Relaxed structures from a DFT study of a free-standing (100) film of 8 cation layers cut from rock salt (Fm-3m) ZnO; 2×2 cell, with 2 H2O taken up on each face per 36 Å² cell

They can include metastable forms, forms that only their symmetry keeps from distorting, and reference structures, such as a clean host or a free molecule. Many lattices were held, and may come from another functional. Learned potentials proposed many of the starting structures, and made any amorphous part.

A film (8 H, 36 O and 32 Zn atoms), relaxed in r2SCAN+rVV10:
76
Lattice="6.0236 0 0 0 6.0236 0 0 0 33.8" pbc="T T F"
H 4.295 2.637 7.011
H 4.786 5.65 7.019
O 4.917 1.95 7.292
O 4.16 4.963 7.291
H 5.616 2.469 7.762
H 3.456 5.481 7.754
O 2.769 0.077 9.314
O 0.271 3.089 9.315
Zn 4.351 1.408 9.398
Zn 4.711 4.42 9.4
O 5.852 0.064 9.486
Zn 1.373 1.452 9.497
O 3.212 3.075 9.485
Zn 1.666 4.464 9.496
Zn 3.021 0.003 11.582
Zn 6.013 0.004 11.569
O 1.506 1.531 11.589
O 4.512 1.512 11.58
Zn 0.012 3.014 11.581
Zn 3.051 3.016 11.568
O 1.531 4.542 11.589
O 4.548 4.524 11.58
O 0.012 0.008 13.71
O 3.024 0.007 13.705
Zn 1.513 1.512 13.711
Zn 4.525 1.511 13.71
O 0.007 3.019 13.705
O 3.019 3.02 13.71
Zn 1.515 4.523 13.711
Zn 4.527 4.523 13.71
Zn 0.006 0.004 15.836
Zn 3.018 0.004 15.837
O 1.514 1.511 15.837
O 4.526 1.511 15.837
Zn 0.006 3.016 15.837
Zn 3.018 3.016 15.836
O 1.513 4.523 15.837
O 4.525 4.523 15.837
O 0.008 0.005 17.964
O 3.02 0.005 17.963
Zn 1.512 1.51 17.965
Zn 4.524 1.51 17.963
O 0.008 3.017 17.964
O 3.02 3.016 17.964
Zn 1.513 4.522 17.963
Zn 4.524 4.522 17.965
Zn 0.009 0.004 20.092
Zn 3.021 0.006 20.092
O 1.515 1.514 20.092
O 4.527 1.509 20.096
Zn 0.008 3.016 20.091
Zn 3.021 3.017 20.091
O 1.516 4.526 20.096
O 4.526 4.521 20.092
O 3.028 0.024 22.222
Zn 1.523 1.489 22.233
Zn 4.537 1.514 22.22
O 3.011 3.031 22.212
O 6.022 3.007 22.212
Zn 1.525 4.522 22.22
Zn 4.535 4.551 22.234
O 0.017 6.014 22.222
O 1.473 1.33 24.315
Zn 0.082 2.875 24.305
Zn 3.094 3.163 24.305
O 4.486 4.709 24.316
Zn 3.141 0.188 24.401
Zn 0.13 5.85 24.402
O 4.471 1.77 24.485
O 1.459 4.269 24.488
H 5.095 1.092 26.038
H 2.084 4.956 26.047
O 5.616 0.393 26.507
O 2.603 5.661 26.508
H 1.917 0.263 26.781
H 4.93 5.794 26.789

A film (8 H, 36 O and 32 Zn atoms), relaxed in r2SCAN+rVV10:
76
Lattice="6.0236 0 0 0 6.0236 0 0 0 34" pbc="T T F"
H 2.16 4.305 6.999
H 1.797 1.105 7.102
H 1.244 3.075 7.445
O 1.351 4.109 7.481
O 1.147 1.567 7.639
H 0.051 0.266 8.416
O 5.753 0.049 9.324
Zn 1.547 4.433 9.54
Zn 1.645 1.547 9.551
Zn 4.476 4.513 9.728
O 2.916 5.921 9.695
Zn 4.56 1.605 9.758
O 3.115 2.976 9.761
O 6.012 3.112 9.773
O 1.481 1.474 11.748
O 4.55 1.462 11.827
Zn 0.031 3.028 11.804
Zn 3.003 3.02 11.823
O 1.489 4.543 11.836
O 4.549 4.576 11.846
Zn 2.992 6.019 11.769
Zn 0.029 0.002 11.919
Zn 1.514 1.51 13.949
Zn 4.517 1.507 13.95
O 0.006 3.004 13.944
O 3.012 3.008 13.911
Zn 4.516 4.523 13.949
O 0.011 0.011 14.002
O 3.007 0.014 13.958
Zn 1.514 4.52 13.954
Zn 0.002 0.004 16.089
Zn 3.012 0.004 16.077
O 1.513 1.519 16.088
O 4.513 1.518 16.083
Zn 0.001 3.013 16.076
Zn 3.013 3.013 16.084
O 1.513 4.511 16.079
O 4.513 4.512 16.07
O 3.012 0 18.203
O 6.021 0.001 18.198
Zn 1.506 1.509 18.208
Zn 4.516 1.508 18.207
O 3.012 3.016 18.217
O 6.021 3.017 18.21
Zn 1.506 4.519 18.207
Zn 4.516 4.519 18.208
Zn 3.01 0.003 20.332
Zn 6.021 0.001 20.333
O 1.501 1.506 20.331
O 4.516 1.501 20.336
Zn 3.009 3.014 20.332
Zn 6.021 3.014 20.331
O 1.502 4.528 20.337
O 4.515 4.524 20.335
O 2.996 3.024 22.441
O 6.008 3.007 22.441
O 3.009 0.015 22.469
Zn 1.504 1.492 22.472
Zn 4.52 1.509 22.46
Zn 1.508 4.52 22.46
Zn 4.516 4.54 22.472
O 6.022 6.017 22.471
Zn 0.028 2.922 24.536
Zn 3.038 3.109 24.537
Zn 3.11 0.145 24.625
O 1.469 1.377 24.555
O 4.48 4.656 24.555
Zn 0.099 5.886 24.625
O 4.457 1.73 24.7
O 1.446 4.303 24.701
H 5.067 1.083 26.26
H 2.056 4.957 26.268
O 5.597 0.388 26.727
O 2.583 5.656 26.729
H 1.904 0.271 26.993
H 4.919 5.777 27.001

A film (8 H, 36 O and 32 Zn atoms), relaxed in r2SCAN+rVV10:
76
Lattice="6.0236 0 0 0 6.0236 0 0 0 34.1" pbc="T T F"
H 2.248 1.651 7.003
H 1.104 5.05 7.264
O 1.483 2.019 7.456
H 1.626 3.04 7.459
O 1.787 4.553 7.727
H 2.94 5.642 8.48
O 3.339 5.906 9.35
Zn 1.451 1.643 9.528
Zn 1.316 4.534 9.652
O 0.147 0.179 9.786
Zn 4.577 1.466 9.795
O 3.038 2.828 9.822
O 5.929 3.067 9.835
Zn 4.431 4.343 9.829
O 1.55 4.549 11.792
Zn 0.032 0.012 11.85
O 4.491 1.445 11.925
Zn 0.017 2.994 11.901
Zn 2.978 2.976 11.874
O 4.492 4.553 11.885
O 1.529 1.489 11.964
Zn 2.99 6.023 11.995
Zn 1.503 1.504 14.041
Zn 4.523 1.501 14.027
O 0.001 3.024 13.991
O 3.014 3.028 14.026
Zn 1.504 4.512 14.031
Zn 4.522 4.514 14.023
O 0.006 5.998 14.031
O 3.009 6.004 14.079
O 4.525 1.51 16.145
O 1.5 1.511 16.153
Zn 3.014 3.012 16.154
Zn 6.023 3.012 16.164
O 1.5 4.505 16.17
O 4.525 4.507 16.169
Zn 0 6.017 16.154
Zn 3.013 6.018 16.169
O 3.012 0 18.279
O 6.023 0.001 18.283
Zn 1.505 1.504 18.287
Zn 4.519 1.504 18.284
O 3.012 3.004 18.285
O 6.023 3.005 18.295
Zn 1.505 4.513 18.286
Zn 4.518 4.514 18.288
O 1.504 1.502 20.414
O 4.514 1.497 20.417
Zn 3.011 3.008 20.409
Zn 6.022 3.007 20.412
O 1.505 4.518 20.412
O 4.513 4.514 20.41
Zn 3.011 6.022 20.411
Zn 6.023 6.02 20.41
O 3.012 0.011 22.543
Zn 4.52 1.503 22.537
O 2.994 3.02 22.528
O 6.006 2.996 22.528
Zn 1.509 4.512 22.537
O 0 6.002 22.541
Zn 1.507 1.477 22.553
Zn 4.519 4.536 22.553
O 1.454 1.326 24.633
Zn 0.055 2.871 24.623
Zn 3.067 3.144 24.622
O 4.467 4.688 24.634
Zn 3.117 0.17 24.716
Zn 0.105 5.846 24.716
O 4.45 1.752 24.799
O 1.438 4.263 24.802
H 5.071 1.073 26.356
H 2.059 4.939 26.351
O 5.593 0.373 26.821
O 2.581 5.638 26.819
H 1.897 0.241 27.097
H 4.909 5.768 27.095
